Calculated properties

## reorganized amorphous Si₃N₄ network with fluorine and NH present, one impact of a neutral 25 eV H atom, incident along the surface normal, on a trajectory passing 1.77 Å from the H atom 0.7 Å above the top and 1.30 Å from the N atom at the top, substrate at 0 K, at the moment of maximum force on the projectile
RPBE on r2SCAN geometries results
remark: not checked against measurements; one trajectory, not a mean; a learned potential made the glass
E_pot relative to the resting slab plus the isolated projectile: 15.76 eV

## additional Cl atom in a-TaC, average over simulation cells, lowest-energy site half occupied, in equilibrium with Cl₂ treated as an ideal gas
r2SCAN results
remark: not checked against measurements; the glass itself settled at a site, which makes this unsure; a cell of the glass isn't fully settled; a most stable site has a host atom moved to another place, and a lower one may have been missed; a site's energy may be too low, if the glass itself settled; a learned potential made the glass
log10 gas pressure (bar, 25 °C): -10.8
log10 gas pressure (bar, 100 °C): -6.8
log10 gas pressure (bar, 400 °C): 0.2

## amorphous HfO₂ after 7.5 per nm² O-to-2 F replacements on the bare surface, recoil ejection of HfF from the surface, simulated at 0 K in a 1.19 nm² cell, one trajectory: HfF (1 Hf-O and 5 Hf-F bonds to the surface, Hf 2.21 Å below the highest atom) kicked as a whole along the outward normal with 15.19 eV, the departing fragment being the kicked atoms plus any ligands held on them, less any that have broken away
r2SCAN molecular dynamics results
remark: may be off, as the trajectory didn't conserve energy well; a learned potential made the glass
restoring force on the departing fragment at 142.19 fs: -1.12 eV/Å
restoring force on the departing fragment at 166.19 fs: -1.07 eV/Å
restoring force on the departing fragment at 190.19 fs: -0.03 eV/Å
restoring force on the departing fragment at 214.19 fs: 3.89 eV/Å
restoring force on the departing fragment at 241.14 fs: 1.45 eV/Å

## bare Ru(0001) surface, band of the umbrella of CH3 bonded to three Ru (one mode per cell) at the reacting site after the step SiMe3* → SiMe2* + Me* (earlier: SiMe3(NMe2) dissociates at its bond to NMe2), cell area 1.0 nm²
rev-vdW-DF2 results
remark: not checked against measurements; the product may have lower forms
integrated IR absorption intensity per cell, polarised along the surface normal: 7.5 km/mol

## amorphous Al2O3 on bixbyite In2O3(001), O atom (bonded to 3 Al at 1.82 to 1.97 Å; 3.2 Å from the defect's centre; 2.3 Å into the amorphous Al2O3 from the interface) at an O vacancy with added Cl (charge +1; 2.1 Å into the amorphous Al2O3 from the interface) in a stack
HSE06 ΔSCF results
remark: atoms' shifts narrowly missed their lab check; one small model of the interface; includes a wider rearrangement of the stack; includes this model's interface dipole
core-level O 1s binding-energy shift (relative to the mean line inside the bixbyite In2O3 without the defect): 1.05 eV

## NiSi₂ (nickel disilicide) in Fm3̄m, no. 225, Al dissolved, Δμi ≤ 0 and vacancy E_f ≥ 0 as the only bounds on the rich limits, no limits from other compounds
r2SCAN results
remark: this method missed its lab check; this route is in doubt
equilibrium activation energy for diffusion by the Si vacancy mechanism, relative to its most stable site (Ni-rich limit): 1.48 eV
Si-rich equilibrium activation enthalpy of diffusion via V_Si, with its most stable site as the zero of energy: 1.65 eV

## amorphous InGaZnO₄ with 6.9 OH/nm², band of the Ga-O stretch of OH bonded to Ga (one mode per cell) at the reacting site after the step O-H* + Si(OEt)4 → O-Si(OEt)3* + EtOH, cell area 1.2 nm²
PBEsol results
remark: such values missed their lab check in r2SCAN+rVV10; one small patch, and a learned potential made the glass; the product may have lower forms
harmonic vibrational frequency: 678 cm-1

## gaseous WF5(OiPr), name: pentafluoro(isopropoxo)tungsten
binary-encounter-Bethe (BEB) theory on G0W0 levels//ωB97X-D3(BJ) results
remark: not checked against measurements
peak total electron-impact ionisation cross-section: 19.1 Å²
position of the maximum in the electron ionisation cross-section: 100 eV